mBEEF predicts that a (010)-oriented surface of Ta2NbP in No. 63 (4.8 Å thin film) (remark: doubtful: it includes the strain energy of another functional's geometry) has a surface energy γ of 2.57 J/m2.
r²SCAN gives the point defect Ca(Mg) in MgVO2 in No. 141 (substituted fraction x = 1/8) a theoretical largest spacing between adjacent energy levels near the Fermi level of 1.194 eV and a theoretical energy gap between occupied and unoccupied states of 1.194 eV.
GGA-PBEsol predicts that the point defect Vac(Ru)^{0} in Nb2Ru in No. 139 (Ru-rich limit, 27-atom supercell) has a ΔE_f of 2.40 eV.
HSE06@PBE predicts that a sheet of Sb2Se3 has an E_vac − E_CBM of 4.16 eV.
PET-OMat-S (machine-learned potential) gives a (010)-oriented surface of Pt7Cu5 in No. 12 (12.1 Å thin film) a surface energy γ of 1.89 J/m2.
GGA-PBEsol predicts that Pt8Zn4Si3Ge in Cm has an average volume per atom of 15.6 Å^3/atom.
optB86b-vdW predicts that a (101)-oriented surface of MgLa2P2 in No. 127 (10.6 Å thin film) (remark: doubtful: it includes the strain energy of another functional's geometry) has a surface energy γ of 1.56 J/m2.
r²SCAN gives the point defect B(i)^{0} in CoAl3 in No. 63 (24-site supercell) a maximum host-atom displacement of 0.291 Å.
HSE predicts that the (010) surface of Sr6SeTe5 in C2/m (13.9 Å film) has an E_vac − E_CBM of 2.42 eV.
N12 gives the point defect Sn(In) in Mg5Zn2In in No. 69 (substituted fraction x = 1/4) an average DOS within approximately ±0.4 eV of the Fermi level of 0.390 states/eV per atom.
mBEEF predicts that Y3Pt2PdIn2Sn in No. 38 has a theoretical band gap of 0.00 eV.
HISS gives a (111)-oriented surface of Ti6Ga2C in No. 225 (4.7 Å thin film) (remark: doubtful) a workfunction of 4.03 eV.
r²SCAN gives the point defect Ag(Y) in YSi2 in No. 191 (substituted fraction x = 1/8) an average DOS within approximately ±0.4 eV of the Fermi level of 0.458 states/eV per atom.
GGA-PBEsol gives the point defect Ru(Rh)^{0} (next to 2 Pt, 6 Rh and 4 Ru) in Ru5Rh4Pt in No. 6 (relative to the pure elements, supercell of 40 atoms) a ΔE_f of -0.03 eV.
HSE06+D3 predicts that H3OBr in R3m has an average volume per atom of 13.7 Å^3/atom.
r²SCAN predicts that a (101)-oriented surface of TaPd5Al4 in No. 123 (5.8 Å thin film) has a ⟨d_NN⟩ of 2.526 Å, a separation of the film's two opposite outermost atomic planes of 5.568 Å and a minimum nearest-neighbour distance of 2.503 Å.